First-principles data

Crystal; Symmetry; System; Functional; Result; experiment
MgB₂O₄ (magnesium metaborate); P2₁/c; -; DFT-r2SCAN; theoretical band gap Eg 5.9 eV; -
YMnNi; Imma; double counting: fixed, kelvin: 600; PBEsol+DMFT at 600 K with a fixed double counting, paramagnetic; "theoretical paramagnetic-phase band gap from dynamical mean-field theory 0.0 eV; largest screened local moment along one axis from paramagnetic DMFT 3.1 Bohr magnetons; max. local √⟨m_z²⟩ (DMFT) 3.39 Bohr magnetons"; -
Li₃BiSe₃; P6₃; -; DFT-PBE; magnetic moment 0.0 μB per atom; -
rutile molybdenum dioxide; -; -; r2SCAN+U; "D_calc 6.13 g/cm³; decomposition energy ΔEd (compound minus competing phases) -95 meV/atom; density of states at the Fermi level 0.10 per eV per atom"; MoO2 (P21/c): density 6470 kg/m³ (298 K)
KAgNb₂O₆; R3m; -; DFT-r2SCAN; "valence-band-edge weight projected onto oxygen p orbitals 66 %; valence-band-edge weight projected onto silver d orbitals 33 %"; -
RbKAuAs; Pmmn; -; DFT-HSE06; theoretical band gap Eg 1.5 eV; -
Rb₄ScCr₂F₁₂; Cm; -; r2SCAN+U; "spin polarisation of the current along its most favourable direction 0.0 %; maximal altermagnetic spin-splitting energy 0.00 eV; mean altermagnetic band splitting 0.000 eV"; -
CrB-type scandium monosilicide; -; ISPIN = 1; DFT-PBE; "D_calc 3.34 g/cm³; cohesive energy (E_coh) 5.18 eV/atom; density of states at the Fermi level 0.53 per eV per atom"; ScSi (CrB type, Cmcm): density 3.36 g/cm³